DFT results

| Formula | Symmetry | System | Method | Proportion of lattice thermal conductivity due to interband phonon tunnelling at 300 K (Boltzmann transport, machine-learned interatomic potential) [%] | Fractional four-phonon scattering rate Γ_4/Γ_tot of heat-carrying phonons at 300 K from the Boltzmann transport equation (BTE) using an ML interatomic potential [%] | MLIP-BTE mean free path Λ_50 at 50% thermal conductivity accumulation at 300 K [nm] | κ_lat (a axis, 300 K, MLIP-BTE) [W/(m·K)] | MLIP-based phonon thermal conductivity in the b direction at 300 K from Boltzmann transport theory [W/(m·K)] | MLIP-based BTE lattice thermal conductivity along c at 300 K [W/(m·K)] | measured |
|---|---|---|---|---|---|---|---|---|---|---|
| sodium tungsten oxide Na4WO5 | P21/c, monoclinic | temperature: 300 | Boltzmann equation in PET-MAD, on a structure that the potential relaxed and DFT didn't | 19.66 | 8.5 | 20.5 | 2.09 | 2.64 | 2.38 | - |
| Cs2MgCl4 | I4/mmm | temperature: 300 | Boltzmann equation in PET-MAD, on a structure that the potential relaxed and DFT didn't | 12.99 | 13.6 | 9.0 | 1.29 | 1.29 | 0.65 | - |
| beryllium palladium telluride Be3PdTe4 | P-4m2, tetragonal | temperature: 300 | Boltzmann equation in PET-MAD, on a structure that the potential relaxed and DFT didn't | 0.56 | 8.3 | 67.5 | 22.15 | 22.15 | 5.71 | - |
| O6SnTeZn | P312, trigonal | temperature: 300 | Boltzmann equation in PET-MAD, on a structure that the potential relaxed and DFT didn't | 1.54 | 3.9 | 66.1 | 13.94 | 13.94 | 15.43 | - |
| yttrium copper oxide YCuO2 | R-3m, rhombohedral | temperature: 300 | Boltzmann equation in PET-MAD, on a structure that the potential relaxed and DFT didn't | 0.52 | 17.4 | 142.0 | 19.62 | 19.62 | 24.82 | - |
| ordoñezite (zinc antimonate) | - | temperature: 300 | Boltzmann equation in PET-MAD, on a structure that the potential relaxed and DFT didn't | 2.12 | 7.1 | 53.5 | 17.93 | 17.93 | 17.63 | - |
| Al3Bi4GaNa2Rb2Sb12 | Pm, monoclinic | temperature: 300 | Boltzmann equation in PET-MAD, on a structure that the potential relaxed and DFT didn't | 19.07 | 19.6 | 7.1 | 0.28 | 0.99 | 0.28 | - |
| LuAP | P63cm, hexagonal | temperature: 300 | Boltzmann equation in PET-MAD, on a structure that the potential relaxed and DFT didn't | 5.00 | 5.0 | 77.9 | 13.02 | 13.02 | 15.60 | LuAlO3 (perovskite, Pnma): thermal conductivity = 11 W/(m K) (298 K, undoped, average of literature values), thermal conductivity = 11 W/(m K) (single crystal, undoped, approximate literature average) |